{"compound": "ordered Ba₀.₅Sr₀.₅Ni₂V₂O₈", "space_group": "I-4c2, #120", "method": "r²SCAN+U", "NN V–O separation [Å]": 1.70, "NN Ni–O separation [Å]": 2.01, "NN Sr–O separation [Å]": 2.68, "NN Ba–O separation [Å]": 2.76}
{"compound": "Rh3Cu", "space_group": "C2/m", "method": "r2SCAN", "44 component of the elastic stiffness tensor in Voigt notation [GPa]": 140, "55 component of the elastic stiffness tensor in Voigt notation [GPa]": 108, "66 component of the elastic stiffness tensor in Voigt notation [GPa]": 104, "15 component of the elastic stiffness tensor in Voigt notation [GPa]": 9.1, "25 component of the elastic stiffness tensor in Voigt notation [GPa]": 24.4, "35 component of the elastic stiffness tensor in Voigt notation [GPa]": -44.2}
{"compound": "LaYAsTe", "space_group": "R3m, #160", "method": "r²SCAN+rVV10", "Bader partial charge averaged over La sites [e]": 1.55, "Bader partial charge averaged over Y sites [e]": 1.76, "Bader partial charge averaged over As sites [e]": -1.91, "Bader partial charge averaged over Te sites [e]": -1.40}
{"compound": "Sc6Ru5Ga", "space_group": "Immm", "method": "r2SCAN", "Bader partial charge averaged over Sc sites [e]": 1.48, "Bader partial charge averaged over Ru sites [e]": -1.57, "Bader partial charge averaged over Ga sites [e]": -1.03}
{"compound": "niobium manganese silicide NbMnSi", "space_group": "P4/nmm, #129", "method": "r2SCAN", "Nb magnetic moment [Bohr magnetons]": -0.08, "Mn magnetic moment [Bohr magnetons]": 2.29, "Si magnetic moment [Bohr magnetons]": -0.04}
{"compound": "intermetallic MgPt₂Zn₂Ga₂", "space_group": "R-3m, #166", "method": "r2SCAN", "shear modulus G [GPa]": 40.6, "modulus of elasticity in tension [GPa]": 110, "Poisson ratio (ν)": 0.35, "crystallographic density D_x [g/cm3]": 10.2, "bulk modulus −V(∂P/∂V) [GPa]": 123, "Ranganathan–Ostoja-Starzewski anisotropy index": 1.7}
{"compound": "Ba(VO)₂(PO₄)₂", "space_group": "P2₁/c, #14", "method": "r²SCAN+U", "theoretical energy gap [eV]": 2.21}
{"compound": "cesium silver chromium chloride CsAg₂CrCl₈", "space_group": "P-1, #2", "method": "r²SCAN+U+rVV10", "energy above the hull (EAH) [meV/atom]": 58, "crystallographic density D_x [g/cm3]": 3.55}
{"compound": "intermetallic ZrNi₂Pd", "space_group": "P4/mmm, #123", "method": "r2SCAN", "⟨V_Bader⟩(Zr) [Å^3]": 12.2, "⟨V_Bader⟩(Ni) [Å^3]": 13.2, "⟨V_Bader⟩(Pd) [Å^3]": 17.1}
{"compound": "Sb₂Te₂O₇", "space_group": "C2/m, #12", "method": "r²SCAN+rVV10", "conduction-band effective mass [mₑ]": 1.10}
{"compound": "ordered SrAg₂Ga₁.₅Al₀.₅", "space_group": "P-4m2, #115", "method": "r2SCAN", "volume-specific absorption cross-section σ_abs/V of a small sphere in H₂O (400–700 nm) [μm²/μm³]": 31, "volume-specific absorption cross-section σ_abs/V of a small sphere in H₂O (700–1350 nm) [μm²/μm³]": 4.2}
{"compound": "lanthanum manganese aluminum carbide LaMn₂Al₂C", "space_group": "P4/mmm, #123", "method": "r2SCAN", "net spin moment [Bohr magnetons per atom]": 0.00}
{"compound": "Ba3RhO5", "space_group": "P4/mbm", "method": "r2SCAN", "μ_0M_s [T]": 0.22}
{"compound": "MgIn3Ga3", "space_group": "R-3", "method": "r2SCAN", "In quadrupolar coupling constant C_Q (absolute value) [MHz]": 41.0, "In NQR frequency ν_NQR (highest line) [MHz]": 6.28, "principal EFG component V_zz at the Ga site [×10²¹ V/m²]": -2.04, "EFG asymmetry (Ga)": 0.73, "Ga quadrupolar coupling constant C_Q (absolute value) [MHz]": 8.43, "Ga NQR frequency ν_NQR (highest line) [MHz]": 4.57}
{"compound": "La₂PoO₂", "space_group": "I4/mmm, #139", "method": "r²SCAN shifted to the HSE06 gap with spin–orbit coupling", "zero-frequency electronic refractive index": 2.64, "optical dielectric constant": 6.99, "n(589 nm)": 3.04, "long-wavelength birefringence": 0.215, "birefringence at 589 nm": 0.472, "direct absorption edge (α = 1 μm⁻¹) [eV]": 1.93}
{"compound": "nickel iron silicide Ni₂FeSi", "space_group": "P4/mmm, #123", "method": "r2SCAN", "Ni-3d N(E_F) per eV per Ni atom": 0.41, "Fe-3d N(E_F) per eV per Fe atom": 0.42, "Si-3p N(E_F) per eV per Si atom": 0.096}
{"compound": "iridium tin boride Ir₆Sn₂B", "space_group": "Fm-3m, #225", "method": "r2SCAN", "NN Ir–B separation [Å]": 2.07, "NN Ir–Sn separation [Å]": 2.86}
{"compound": "scandium zinc gallium germanide ScZnGaGe", "space_group": "Pmmm, #47", "method": "r2SCAN", "shear modulus G [GPa]": 35.4, "modulus of elasticity in tension [GPa]": 93.3, "Poisson ratio (ν)": 0.32, "crystallographic density D_x [g/cm3]": 6.24, "bulk modulus −V(∂P/∂V) [GPa]": 84.1, "Ranganathan–Ostoja-Starzewski anisotropy index": 0.40}
{"compound": "intermetallic ScMo", "space_group": "Imma, #74", "method": "r2SCAN", "Mo quadrupolar coupling constant C_Q (absolute value) [MHz]": 0.907, "Mo NQR frequency ν_NQR (highest line) [MHz]": 0.258}
{"compound": "TiVPd14", "space_group": "P4/mmm", "method": "r2SCAN", "enthalpy of formation [eV/atom]": -0.27}
{"compound": "yttrium zinc silicide YZnSi", "space_group": "P6₃/mmc, #194", "method": "r2SCAN", "enthalpy of formation [eV/atom]": -0.73}
{"compound": "La4P2Te", "space_group": "R-3m", "method": "r²SCAN+rVV10", "⟨V_Bader⟩(La) [Å^3]": 29.3, "⟨V_Bader⟩(P) [Å^3]": 32.7, "⟨V_Bader⟩(Te) [Å^3]": 41.0}
{"compound": "Zr6IrSn", "space_group": "Pm-3", "system": "193Ir Mössbauer spectrum", "method": "r2SCAN", "Ir Mössbauer isomer shift with respect to iridium metal [mm/s]": 1.10, "Mössbauer quadrupole splitting of iridium [mm/s]": 0.00}
{"compound": "intermetallic Y₃Ni₈Sn", "space_group": "R3m, #160", "method": "r2SCAN", "plasma frequency [eV]": 2.34, "RMS Fermi velocity [×10⁵ m/s]": 1.95, "ρ_0 × λ [×10⁻¹⁶ Ω m²]": 19.1, "plasma frequency along the direction where it is lowest [eV]": 1.94, "ω_p,max [eV]": 2.51, "product of bulk resistivity and mean free path (ρ_0λ) along the optimal axis [×10⁻¹⁶ Ω m²]": 17.0}
{"compound": "C18H14Cl2CoN2", "space_group": "P2/c", "method": "r²SCAN+rVV10 shifted to the HSE06 gap", "refractive index for 589 nm light polarised at an angle of 11° to the a-axis": 1.66, "refractive index for 589 nm light polarised parallel to the b-axis": 1.97, "589 nm refractive index for polarization 16° off the c-axis": 2.01}
{"compound": "Nb6CoGa", "space_group": "Pm-3", "method": "r2SCAN", "Ga 4p electron count per atom (filled states)": 2.3, "occupied Ga 4p band centre relative to E_F [eV]": -2.86}
{"compound": "magnesium antimonide Mg₈Sb", "space_group": "I4/mmm, #139", "method": "r2SCAN", "volume-specific absorption cross-section σ_abs/V of a small sphere in H₂O (400–700 nm) [μm²/μm³]": 10, "volume-specific absorption cross-section σ_abs/V of a small sphere in H₂O (700–1350 nm) [μm²/μm³]": 1.6}
{"compound": "GdY₂Rh₂PdTl₃", "space_group": "Amm2, #38", "method": "r2SCAN", "Rh 4d electron count per atom (filled states)": 8.5, "occupied Rh 4d band centre relative to E_F [eV]": -2.11, "Pd 4d electron count per atom (filled states)": 9.2, "occupied Pd 4d band centre relative to E_F [eV]": -3.16, "Tl 6s electron count per atom (filled states)": 1.3, "occupied Tl 6s band centre relative to E_F [eV]": -7.15}
{"compound": "intermetallic ScHfZnIn", "space_group": "P4mm, #99", "method": "r2SCAN", "Sc 3d electron count per atom (filled states)": 2.0, "occupied Sc 3d band centre relative to E_F [eV]": -1.59, "Hf 5d electron count per atom (filled states)": 3.4, "occupied Hf 5d band centre relative to E_F [eV]": -1.91, "Zn 3d electron count per atom (filled states)": 9.9, "occupied Zn 3d band centre relative to E_F [eV]": -7.35}
{"compound": "LaPdAuAl2", "space_group": "P4/nmm", "method": "r2SCAN", "⟨V_Bader⟩(La) [Å^3]": 22.1, "⟨V_Bader⟩(Pd) [Å^3]": 25.8, "⟨V_Bader⟩(Au) [Å^3]": 34.7, "⟨V_Bader⟩(Al) [Å^3]": 9.3}
{"compound": "calcium platinum silicide Ca₂Pt₆Si₃", "space_group": "P-62m, #189", "method": "r2SCAN", "average volume per atom [Å3/atom]": 17.6}
{"compound": "mercury tin selenide Hg₂SnSe₄", "space_group": "I-4, #82", "method": "r²SCAN+rVV10", "basal-plane hole effective mass [mₑ]": 0.59, "c-axis hole mass m_h,c [mₑ]": 0.65}